compound  method  log10 of the holes per cm³  acceptor level [eV]  supersaturation [eV]
InAs incorporating 47% GaAs and 10^19.9 magnesium atoms per cm³, grown at 900 °C with anion share 0.65 under a hydrogen pressure of 10^−1 bar and subsequently heat-treated at 400 °C  VASP (PBEsol with hybrid band edges)  19.21  0.0173  0.0774